DFT results

ZnCaSr in Pnma, spin-orbit: if heavy
functional: DFT (r2SCAN)
resistivity at 300 K of a square wire 8 nm wide in r2SCAN, with any correction for spin-orbit coupling: 46.3 μΩ cm

TiZrSi$_2$ in Pmn2$_1$
functional: DFT (r2SCAN)
resistivity at 300 K of a square wire 8 nm wide in r2SCAN, with any correction for spin-orbit coupling: 59.8 μΩ cm
Drude lifetime of the electrons at 300 K in r2SCAN, with any correction for spin-orbit coupling: 34.3 fs
phonon-limited resistivity at 77 K by Ziman's formula in r2SCAN, with any correction for spin-orbit coupling: 1.95 μΩ cm
plasma energy in r2SCAN, with any correction for spin-orbit coupling: 2.52 eV
rise of the phonon-limited resistivity with temperature at 300 K in r2SCAN, with any correction for spin-orbit coupling: 0.410 % per K
ratio of the highest to the lowest resistivity by direction: 1.03

Mo$_3$Nb$_4$Ti in Pmmm
functional: DFT (r2SCAN)
resistivity at 300 K of a square wire 8 nm wide in r2SCAN, with any correction for spin-orbit coupling: 21.1 μΩ cm
Drude lifetime of the electrons at 300 K in r2SCAN, with any correction for spin-orbit coupling: 7.2 fs
phonon-limited resistivity at 77 K by Ziman's formula in r2SCAN, with any correction for spin-orbit coupling: 2.64 μΩ cm
plasma energy in r2SCAN, with any correction for spin-orbit coupling: 5.99 eV
rise of the phonon-limited resistivity with temperature at 300 K in r2SCAN, with any correction for spin-orbit coupling: 0.368 % per K
ratio of the highest to the lowest resistivity by direction in r2SCAN, with any correction for spin-orbit coupling: 1.91

MoAs in P-6m2
functional: DFT (r2SCAN)
resistivity at 300 K of a square wire 8 nm wide in r2SCAN, with any correction for spin-orbit coupling: 21.7 μΩ cm
Drude lifetime of the electrons at 300 K in r2SCAN, with any correction for spin-orbit coupling: 13.5 fs
phonon-limited resistivity at 77 K by Ziman's formula: 1.80 μΩ cm
plasma energy in r2SCAN, with any correction for spin-orbit coupling: 4.99 eV
rise of the phonon-limited resistivity with temperature at 300 K in r2SCAN, with any correction for spin-orbit coupling: 0.377 % per K
ratio of the highest to the lowest resistivity by direction in r2SCAN, with any correction for spin-orbit coupling: 1.34